Computed values

We ran PBEsol on Sr18Al17SnSi36 in R3m and found that its DOS within ~0.4 eV of E_F is 0.236 states/eV per atom.